{"compound": "Y8Ge3TeSe4", "space_group": "R-3m", "method": "DFT-r2SCAN", "DOS within ~0.4 eV of E_F [states/eV per atom]": 0.243}
{"compound": "ZnIn2SeS3", "space_group": "Cm", "method": "DFT-PBEsol", "theoretical density [g/cm3]": 4.613, "average nearest-neighbor distance [Å]": 2.395, "a-axis length [Å]": 7.832, "unit-cell parameter b [Å]": 7.957, "unit-cell parameter c [Å]": 5.433, "conventional unit cell angle β [degrees]": 90.93}
{"compound": "AgBiOSe", "space_group": "P4/nmm", "system": "(101) surface, 7.3 Å film", "method": "DFT-PBEsol", "E_vac − E_CBM [eV]": 4.53}
{"compound": "MnCoAl12", "space_group": "Amm2", "method": "DFT-r2SCAN", "DOS within ~0.4 eV of E_F [states/eV per atom]": 0.313}
{"compound": "Ag2FeGeSe4", "space_group": "Pmn21", "system": "neutral Va_Se defect (site 3 of 3), 32 atoms/cell", "method": "DFT-PBEsol", "mean outward displacement of first-shell atoms from the defect site [Å]": -0.665, "displacement d_max of the most displaced host atom [Å]": 1.311}
{"compound": "Pd3In", "space_group": "Pm-3m", "method": "DFT (LDA)", "DOS within ~0.4 eV of E_F [states/eV per atom]": 0.783}
{"compound": "RaSnF6", "space_group": "R-3", "system": "(11-20) surface, 7.6 Å film", "method": "DFT-r2SCAN", "E_vac − E_CBM [eV]": 3.50}
{"compound": "Y6GaTe5", "space_group": "C2/m", "method": "DFT-HSE06", "DOS within ~0.4 eV of E_F [states/eV per atom]": 0.366}
{"compound": "LaPtGe3(100) surface", "space_group": "I4mm", "system": "film thickness 4.5 Å", "method": "DFT-PBEsol", "theoretical electronic band gap [eV]": 0.00}
{"compound": "Ag2In5Sn(010) surface", "space_group": "Cm", "system": "film thickness 4.8 Å", "method": "HSEsol", "remark": "doubtful: it includes the strain energy of another functional's geometry", "surface energy per unit area [J m-2]": 0.58}
{"compound": "CaSc4Zn5(101) surface", "space_group": "P4/mmm", "system": "film thickness 6.6 Å", "method": "DFT (LDA)", "remark": "doubtful: it includes the strain energy of another functional's geometry", "surface energy per unit area [J m-2]": 1.59}
{"compound": "Ag4Au5Cu6", "space_group": "R3", "method": "DFT-PBEsol", "DOS within ~0.4 eV of E_F [states/eV per atom]": 0.310, "ΔH_mix relative to Au3Cu2 (P-3m1) and Ag3Cu2 (P-3m1) [meV per atom]": -19.26}